Simulation summary

Ti4AuAsN2 (#187) | revTPSS (remark: doubtful: it includes the strain energy of another functional's geometry) | E_form -1.3 eV/atom
plutonium monoantimonide (PuSb) (#194) | GGA-PBEsol | lowest q = 0 optical phonon frequency ν_opt (minus sign if imaginary) 70.18 1/cm
Sb3N5 (#15) | HSE06 hybrid DFT | ρ 5.264 g cm⁻³ | mean nearest-neighbor separation 1.935 angstrom | unit-cell edge length a 10.56 angstrom | b 5.854 angstrom | length of lattice vector c 10.23 angstrom | angle between the a and c axes of the conventional cell 119.7 deg
BiIn2FeO6 (R3) | r2SCAN meta-GGA (remark: not the ground state) | Debye temperature derived from elastic moduli 388.1 K
Sn2Ge6Se6TeS (#44) | vdW-DF-cx (remark: doubtful: it includes the strain energy of another functional's geometry) | E_form -0.3 eV/atom
Pd2AuTe6 (#162) | r2SCAN meta-GGA | unit-cell edge length a 7.131 angstrom | length of lattice vector c 5.186 angstrom | ρ 8.546 g cm⁻³ | mean nearest-neighbor separation 2.741 angstrom | shortest bond length from Au to its first coordination sphere 2.833 angstrom | maximum first-shell Au–neighbour separation r_max 2.833 angstrom
GdPd2Ga3 (P6/mmm) | GGA-PBEsol | lowest q = 0 optical phonon frequency ν_opt (minus sign if imaginary) 33.35 1/cm
In3P2As (#115), P-4m2-ordered, unlike-pair fraction 22% | HSE06 hybrid DFT | calculated band gap 1.0 eV